Calculated properties

SiHCl₃ + (CH₃)₂NNH₂ → SiCl₃NHN(CH₃)₂ + H₂ (gas-phase protonolysis); transition-state theory with Eckart tunneling on CCSD(T)//ωB97X-D3(BJ) (remark: the same calculation in ωB97M-V missed its lab check on rates); log10 rate constant (cm3 molecule-1 s-1, 100 °C, high-P limit): -36.5; log10 rate constant (cm3 molecule-1 s-1, 200 °C, high-P limit): -32.3; log10 rate constant (cm3 molecule-1 s-1, 300 °C, high-P limit): -29.4; log10 rate constant (cm3 molecule-1 s-1, 400 °C, high-P limit): -27.3
the gas-phase oxidative addition CuI + NH3 → CuH(NH2)I; transition-state theory with Eckart tunneling on ωB97M-V//ωB97X-D3(BJ) (remark: this method missed its lab check on rates; needs a change of spin, so may be far slower; may be far slower at low pressure; the pair may be trapped as a complex; a path in another spin may be far faster); log10 k (k in cm³ molecule⁻¹ s⁻¹, 100 °C, triplet path, high-pressure limit): -51.8; log10 k (k in cm³ molecule⁻¹ s⁻¹, 200 °C, triplet path, high-pressure limit): -43.5; log10 k (k in cm³ molecule⁻¹ s⁻¹, 300 °C, triplet path, high-pressure limit): -37.9; log10 k (k in cm³ molecule⁻¹ s⁻¹, 400 °C, triplet path, high-pressure limit): -34.0
reaction TaI₅(g) + SiH₂Cl₂(g) → Ta(SiHCl₂)I₄(g) + HI(g); transition-state theory with Eckart tunneling on PW6B95-D3(BJ)//ωB97X-D3(BJ) (remark: not checked against measurements); log10 rate constant (cm3 molecule-1 s-1, 100 °C, high-P limit): -28.1; log10 rate constant (cm3 molecule-1 s-1, 200 °C, high-P limit): -25.5; log10 rate constant (cm3 molecule-1 s-1, 300 °C, high-P limit): -23.7; log10 rate constant (cm3 molecule-1 s-1, 400 °C, high-P limit): -22.5
the gas-phase ligand exchange In(CH3)3 + SiCl4 → In(CH3)2Cl + SiCl3CH3; transition-state theory with Eckart tunneling on PBE0-D3(BJ)//ωB97X-D3(BJ) (remark: not checked against measurements); log10 rate constant (cm3 molecule-1 s-1, 100 °C, high-P limit): -28.7; log10 rate constant (cm3 molecule-1 s-1, 200 °C, high-P limit): -25.9; log10 rate constant (cm3 molecule-1 s-1, 300 °C, high-P limit): -24.0; log10 rate constant (cm3 molecule-1 s-1, 400 °C, high-P limit): -22.7
reaction SiH₃I(g) + SiH₄(g) → Si₂H₆(g) + HI(g); transition-state theory with Eckart tunneling on PW6B95-D3(BJ)//ωB97X-D3(BJ) (remark: not checked against measurements); log10 rate constant (cm3 molecule-1 s-1, 100 °C, high-P limit): -41.0; log10 rate constant (cm3 molecule-1 s-1, 200 °C, high-P limit): -34.8; log10 rate constant (cm3 molecule-1 s-1, 300 °C, high-P limit): -30.8; log10 rate constant (cm3 molecule-1 s-1, 400 °C, high-P limit): -27.9
gas-phase silylation WH2Cp2 + SiH2Cl2 → WH(SiHCl2)Cp2 + H2; transition-state theory with Eckart tunneling on PW6B95-D3(BJ)//ωB97X-D3(BJ) (remark: not checked against measurements); log10 rate constant (cm3 molecule-1 s-1, 100 °C, high-P limit): -32.5; log10 rate constant (cm3 molecule-1 s-1, 200 °C, high-P limit): -29.0; log10 rate constant (cm3 molecule-1 s-1, 300 °C, high-P limit): -26.6; log10 rate constant (cm3 molecule-1 s-1, 400 °C, high-P limit): -24.8
vapor-phase addition reaction between Ta((CH₃)₃CN)(N(CH₃)₂)3 and NH₃ that yields Ta((CH₃)₃CNH)(N(CH₃)₂)3(NH₂); transition-state theory with Eckart tunneling on PBE0-D3(BJ)//ωB97X-D3(BJ) (remark: not checked against measurements; may be far slower at low pressure); log10 rate constant (cm3 molecule-1 s-1, 100 °C, high-P limit): -20.3; log10 rate constant (cm3 molecule-1 s-1, 200 °C, high-P limit): -19.0; log10 rate constant (cm3 molecule-1 s-1, 300 °C, high-P limit): -18.1; log10 rate constant (cm3 molecule-1 s-1, 400 °C, high-P limit): -17.3
AlF₃ + HCl → AlClF₂ + HF (gas-phase protonolysis); transition-state theory with Eckart tunneling on r²SCAN-D4//ωB97X-D3(BJ) (remark: the same calculation in ωB97M-V missed its lab check on rates; in ωB97M-V at 300 °C it's limited by the products' separation, so only an upper bound; overstated, as the saddle lies below the reactants); log10 rate constant (cm3 molecule-1 s-1, 100 °C, high-P limit): -12.3; log10 rate constant (cm3 molecule-1 s-1, 200 °C, high-P limit): -11.5; log10 rate constant (cm3 molecule-1 s-1, 300 °C, high-P limit): -11.0; log10 rate constant (cm3 molecule-1 s-1, 400 °C, high-P limit): -10.7
the gas-phase silylation Mo(N(CH3)2)4 + SiH4 → Mo(N(CH3)2)3(SiH3) + HN(CH3)2; transition-state theory with Eckart tunneling on PW6B95-D3(BJ)//ωB97X-D3(BJ) (ωB97X-V for some structures) (remark: not checked against measurements; needs a change of spin, so may be far slower); log10(k∞/cm³ molecule⁻¹ s⁻¹) at 100 °C on the singlet surface: -29.0; log10(k∞/cm³ molecule⁻¹ s⁻¹) at 200 °C on the singlet surface: -25.8; log10(k∞/cm³ molecule⁻¹ s⁻¹) at 300 °C on the singlet surface: -23.6; log10(k∞/cm³ molecule⁻¹ s⁻¹) at 400 °C on the singlet surface: -21.9
gas-phase reaction SiCl3(CH2CH2CH3) + Si(OH)(OSiH3)3 → SiCl2(OH)(CH2CH2CH3) + SiCl(OSiH3)3, second reactant: a molecular model of a lone silanol; surface modeled: silica; transition-state theory with Eckart tunneling on ωB97M-V//ωB97X-D3(BJ) (remark: not checked against measurements; part of the path wasn't followed, so the barrier may be higher; a lower saddle may exist); log10 rate constant (cm3 molecule-1 s-1, 100 °C, high-P limit): -29.1; log10 rate constant (cm3 molecule-1 s-1, 200 °C, high-P limit): -26.8; log10 rate constant (cm3 molecule-1 s-1, 300 °C, high-P limit): -25.2; log10 rate constant (cm3 molecule-1 s-1, 400 °C, high-P limit): -24.0
gas-phase reaction CuCl + CH₃ → Cu + CH₃Cl; transition-state theory with Eckart tunneling on PW6B95-D3(BJ)//ωB97X-D3(BJ) (remark: not checked against measurements; the pair may be trapped as a complex); log10 rate constant (cm3 molecule-1 s-1, 100 °C, high-P limit): -16.5; log10 rate constant (cm3 molecule-1 s-1, 200 °C, high-P limit): -15.7; log10 rate constant (cm3 molecule-1 s-1, 300 °C, high-P limit): -15.2; log10 rate constant (cm3 molecule-1 s-1, 400 °C, high-P limit): -14.8
GeH₄ + N₂H₄ → GeH₃NHNH₂ + H₂ (gas-phase protonolysis); transition-state theory with Eckart tunneling on PBE0-D3(BJ)//ωB97X-D3(BJ) (remark: the same calculation in ωB97M-V missed its lab check on rates); log10 rate constant (cm3 molecule-1 s-1, 100 °C, high-P limit): -37.8; log10 rate constant (cm3 molecule-1 s-1, 200 °C, high-P limit): -32.5; log10 rate constant (cm3 molecule-1 s-1, 300 °C, high-P limit): -29.0; log10 rate constant (cm3 molecule-1 s-1, 400 °C, high-P limit): -26.5
reaction CuCl(g) + SiHCl₃(g) → Cu(SiCl₃)(g) + HCl(g); transition-state theory with Eckart tunneling on ωB97M-V//ωB97X-D3(BJ) (remark: not checked against measurements); log10 rate constant (cm3 molecule-1 s-1, 100 °C, high-P limit): -25.2; log10 rate constant (cm3 molecule-1 s-1, 200 °C, high-P limit): -22.6; log10 rate constant (cm3 molecule-1 s-1, 300 °C, high-P limit): -20.8; log10 rate constant (cm3 molecule-1 s-1, 400 °C, high-P limit): -19.6
the gas-phase reaction HF + Si(NH2)4 → NH3 + SiF(NH2)3, second reactant: a molecular model of an amino group; surface modeled: silicon nitride; transition-state theory with Eckart tunneling on r²SCAN-D4//ωB97X-D3(BJ) (remark: not checked against measurements; part of the path wasn't followed, so the barrier may be higher; overstated, as the saddle lies below the reactants); log10 rate constant (cm3 molecule-1 s-1, 100 °C, high-P limit): -12.3; log10 rate constant (cm3 molecule-1 s-1, 200 °C, high-P limit): -12.5; log10 rate constant (cm3 molecule-1 s-1, 300 °C, high-P limit): -12.6; log10 rate constant (cm3 molecule-1 s-1, 400 °C, high-P limit): -12.7
the gas-phase ligand exchange Ir(MeCp)(chd) + AlH3 → IrH(chd) + AlH2(MeCp), chd: 1,3-cyclohexadiene; transition-state theory with Eckart tunneling on PW6B95-D3(BJ)//ωB97X-D3(BJ) (remark: not checked against measurements; in ωB97M-V at 300 °C it's limited by the products' separation, so only an upper bound); log10 rate constant (cm3 molecule-1 s-1, 100 °C, high-P limit): -27.5; log10 rate constant (cm3 molecule-1 s-1, 200 °C, high-P limit): -23.1; log10 rate constant (cm3 molecule-1 s-1, 300 °C, high-P limit): -20.1; log10 rate constant (cm3 molecule-1 s-1, 400 °C, high-P limit): -18.1
gas-phase reaction Al(CH3)3 + cyclo[NHSiH2NHSiH2] → Al(NHSiH2NHSiH2CH3)(CH3)2, second reactant: a molecular model of a silazane ring of two Si; surface modeled: silicon nitride; transition-state theory with Eckart tunneling on CCSD(T)//ωB97X-D3(BJ) (remark: not checked against measurements; a structure keeps a stray imaginary mode; overstated, as the saddle lies below the reactants); log10 rate constant (cm3 molecule-1 s-1, 100 °C, high-P limit): -12.7; log10 rate constant (cm3 molecule-1 s-1, 200 °C, high-P limit): -13.3; log10 rate constant (cm3 molecule-1 s-1, 300 °C, high-P limit): -13.6; log10 rate constant (cm3 molecule-1 s-1, 400 °C, high-P limit): -13.8
gas-phase protolysis Ni(CH2CHCH2)Cp + HI → Ni(CH2CHCH2)I + CpH; transition-state theory with Eckart tunneling on PW6B95-D3(BJ)//ωB97X-D3(BJ) (remark: the same calculation in ωB97M-V missed its lab check on rates); log10 rate constant (cm3 molecule-1 s-1, 100 °C, high-P limit): -19.0; log10 rate constant (cm3 molecule-1 s-1, 200 °C, high-P limit): -17.9; log10 rate constant (cm3 molecule-1 s-1, 300 °C, high-P limit): -17.1; log10 rate constant (cm3 molecule-1 s-1, 400 °C, high-P limit): -16.6
gas-phase silylation Ti(N(CH3)2)2Cl2 + SiH4 → Ti(N(CH3)2)(SiH3)Cl2 + HN(CH3)2; transition-state theory with Eckart tunneling on PBE0-D3(BJ)//ωB97X-D3(BJ) (remark: not checked against measurements); log10 rate constant (cm3 molecule-1 s-1, 100 °C, high-P limit): -31.1; log10 rate constant (cm3 molecule-1 s-1, 200 °C, high-P limit): -27.4; log10 rate constant (cm3 molecule-1 s-1, 300 °C, high-P limit): -25.0; log10 rate constant (cm3 molecule-1 s-1, 400 °C, high-P limit): -23.2
gas-phase ligand-exchange reaction GeCl₄ + SiH₃N(CH₃)₂ → GeCl₃N(CH₃)₂ + SiH₃Cl; transition-state theory with Eckart tunneling on ωB97M-V//ωB97X-D3(BJ) (remark: not checked against measurements; part of the path wasn't followed, so the barrier may be higher); log10 rate constant (cm3 molecule-1 s-1, 100 °C, high-P limit): -23.8; log10 rate constant (cm3 molecule-1 s-1, 200 °C, high-P limit): -22.1; log10 rate constant (cm3 molecule-1 s-1, 300 °C, high-P limit): -21.0; log10 rate constant (cm3 molecule-1 s-1, 400 °C, high-P limit): -20.2
the gas-phase protolysis NbF5 + H2O2 → Nb(OOH)F4 + HF; transition-state theory with Eckart tunneling on r²SCAN-D4//ωB97X-D3(BJ) (remark: the same calculation in ωB97M-V missed its lab check on rates); log10 rate constant (cm3 molecule-1 s-1, 100 °C, high-P limit): -15.3; log10 rate constant (cm3 molecule-1 s-1, 200 °C, high-P limit): -15.0; log10 rate constant (cm3 molecule-1 s-1, 300 °C, high-P limit): -14.7; log10 rate constant (cm3 molecule-1 s-1, 400 °C, high-P limit): -14.5
gas-phase insertion Pt(CH3)2(cod) + SiCl2 → Pt(SiCl2CH3)(CH3)(cod), cod: 1,5-cyclooctadiene; transition-state theory with Eckart tunneling on r²SCAN-D4//ωB97X-D3(BJ) (remark: the same calculation in ωB97M-V missed its lab check on rates; overstated, as the saddle lies below the reactants; may be far slower at low pressure); log10 rate constant (cm3 molecule-1 s-1, 100 °C, high-P limit): -9.6; log10 rate constant (cm3 molecule-1 s-1, 200 °C, high-P limit): -9.6; log10 rate constant (cm3 molecule-1 s-1, 300 °C, high-P limit): -10.2; log10 rate constant (cm3 molecule-1 s-1, 400 °C, high-P limit): -11.0
TaCl₅ + HCOOH → Ta(HCOO)Cl₄ + HCl (gas-phase protonolysis); transition-state theory with Eckart tunneling on ωB97M-V//ωB97X-D3(BJ) (remark: this method missed its lab check on rates); log10 rate constant (cm3 molecule-1 s-1, 100 °C, high-P limit): -12.9; log10 rate constant (cm3 molecule-1 s-1, 200 °C, high-P limit): -13.0; log10 rate constant (cm3 molecule-1 s-1, 300 °C, high-P limit): -13.0; log10 rate constant (cm3 molecule-1 s-1, 400 °C, high-P limit): -13.0
RhCl₃ + N₂O → RhOCl₃ + N₂ (O transfer, gas phase); transition-state theory with Eckart tunneling on PBE0-D3(BJ)//ωB97X-D3(BJ) (remark: the same calculation in ωB97M-V missed its lab check on rates; a ground state's spin is unsure); log10 rate constant (cm3 molecule-1 s-1, 100 °C, high-P limit): -28.3; log10 rate constant (cm3 molecule-1 s-1, 200 °C, high-P limit): -25.0; log10 rate constant (cm3 molecule-1 s-1, 300 °C, high-P limit): -22.8; log10 rate constant (cm3 molecule-1 s-1, 400 °C, high-P limit): -21.2
gas-phase addition pathway from OsO₄ + NH₃ to OsO₃(NH₂)(OH); transition-state theory with Eckart tunneling on ωB97M-V//ωB97X-D3(BJ) (remark: not checked against measurements; may be far slower at low pressure); log10 rate constant (cm3 molecule-1 s-1, 100 °C, high-P limit): -30.9; log10 rate constant (cm3 molecule-1 s-1, 200 °C, high-P limit): -27.1; log10 rate constant (cm3 molecule-1 s-1, 300 °C, high-P limit): -24.6; log10 rate constant (cm3 molecule-1 s-1, 400 °C, high-P limit): -22.8
NbF₅ + HI → NbF₄I + HF (gas-phase protonolysis); transition-state theory with Eckart tunneling on CCSD(T)//ωB97X-D3(BJ) (remark: the same calculation in ωB97M-V missed its lab check on rates; its basis overbinds saddles with such heavy atoms, so the barrier is probably too low); log10 rate constant (cm3 molecule-1 s-1, 100 °C, high-P limit): -19.0; log10 rate constant (cm3 molecule-1 s-1, 200 °C, high-P limit): -17.7; log10 rate constant (cm3 molecule-1 s-1, 300 °C, high-P limit): -16.8; log10 rate constant (cm3 molecule-1 s-1, 400 °C, high-P limit): -16.2
gas-phase reaction Al(CH3CH(CH3)O)(CH3)2 + SiH(NH2)3 → AlH(CH3CH(CH3)O)(CH3) + Si(CH3)(NH2)3, second reactant: a molecular model of a hydride on nitride; surface modeled: silicon nitride; transition-state theory with Eckart tunneling on PBE0-D3(BJ)//ωB97X-D3(BJ) (remark: not checked against measurements; the pair has a much lower bound form, so the molecule may stay on the site instead; another of the model's groups binds in the highest saddle, which may lie too low); log10 rate constant (cm3 molecule-1 s-1, 100 °C, high-P limit): -22.6; log10 rate constant (cm3 molecule-1 s-1, 200 °C, high-P limit): -21.6; log10 rate constant (cm3 molecule-1 s-1, 300 °C, high-P limit): -20.9; log10 rate constant (cm3 molecule-1 s-1, 400 °C, high-P limit): -20.4
gas-phase reaction Si(CH3)3(OCH3) + cyclo[OSiH2OSiH2OSiH2OSiH2] → Si(CH3)3(OSiH2OSiH2OSiH2OSiH2OCH3), second reactant: a molecular model of a siloxane ring of four Si; surface modeled: silica; transition-state theory with Eckart tunneling on ωB97M-V//ωB97X-D3(BJ) (remark: not checked against measurements); log10 rate constant (cm3 molecule-1 s-1, 100 °C, high-P limit): -31.6; log10 rate constant (cm3 molecule-1 s-1, 200 °C, high-P limit): -28.6; log10 rate constant (cm3 molecule-1 s-1, 300 °C, high-P limit): -26.6; log10 rate constant (cm3 molecule-1 s-1, 400 °C, high-P limit): -25.1
gas-phase ligand exchange Nb((CH3)3CN)(N(CH3)2)3 + SiH2Cl2 → Nb((CH3)3CN)(N(CH3)2)2Cl + SiH2ClN(CH3)2; transition-state theory with Eckart tunneling on PW6B95-D3(BJ)//ωB97X-D3(BJ) (remark: not checked against measurements; overstated, as the saddle lies below the reactants); log10 rate constant (cm3 molecule-1 s-1, 100 °C, high-P limit): -15.8; log10 rate constant (cm3 molecule-1 s-1, 200 °C, high-P limit): -15.9; log10 rate constant (cm3 molecule-1 s-1, 300 °C, high-P limit): -15.9; log10 rate constant (cm3 molecule-1 s-1, 400 °C, high-P limit): -15.9
gas-phase addition pathway from WOCl₄ + H₂ to WH(OH)Cl₄; transition-state theory with Eckart tunneling on ωB97M-V//ωB97X-D3(BJ) (remark: not checked against measurements; may be far slower at low pressure); log10 rate constant (cm3 molecule-1 s-1, 100 °C, high-P limit): -39.2; log10 rate constant (cm3 molecule-1 s-1, 200 °C, high-P limit): -33.7; log10 rate constant (cm3 molecule-1 s-1, 300 °C, high-P limit): -29.9; log10 rate constant (cm3 molecule-1 s-1, 400 °C, high-P limit): -27.3
formation of RhH(CH₂CHCH₂)(OH)(CO) from Rh(CH₂CHCH₂)(CO) and H₂O by gas-phase oxidative addition; transition-state theory with Eckart tunneling on CCSD(T)//ωB97X-D3(BJ) (remark: the same calculation in ωB97M-V missed its lab check on rates; may be far slower at low pressure; its basis overbinds saddles with such heavy atoms, so the barrier is probably too low); log10 rate constant (cm3 molecule-1 s-1, 100 °C, high-P limit): -20.0; log10 rate constant (cm3 molecule-1 s-1, 200 °C, high-P limit): -18.7; log10 rate constant (cm3 molecule-1 s-1, 300 °C, high-P limit): -17.8; log10 rate constant (cm3 molecule-1 s-1, 400 °C, high-P limit): -17.1
the gas-phase ligand exchange Ga(CH3)3 + BCl3 → Ga(CH3)2Cl + BCl2CH3; transition-state theory with Eckart tunneling on PBE0-D3(BJ)//ωB97X-D3(BJ) (remark: not checked against measurements); log10 rate constant (cm3 molecule-1 s-1, 100 °C, high-P limit): -17.7; log10 rate constant (cm3 molecule-1 s-1, 200 °C, high-P limit): -17.0; log10 rate constant (cm3 molecule-1 s-1, 300 °C, high-P limit): -16.5; log10 rate constant (cm3 molecule-1 s-1, 400 °C, high-P limit): -16.2
gas-phase reaction MoOF4 + Si(OH)(OSiH3)3 → MoO(OH)F3 + SiF(OSiH3)3, second reactant: a molecular model of a lone silanol; surface modeled: silica; transition-state theory with Eckart tunneling on r²SCAN-D4//ωB97X-D3(BJ) (remark: not checked against measurements); log10 rate constant (cm3 molecule-1 s-1, 100 °C, high-P limit): -19.4; log10 rate constant (cm3 molecule-1 s-1, 200 °C, high-P limit): -18.8; log10 rate constant (cm3 molecule-1 s-1, 300 °C, high-P limit): -18.5; log10 rate constant (cm3 molecule-1 s-1, 400 °C, high-P limit): -18.2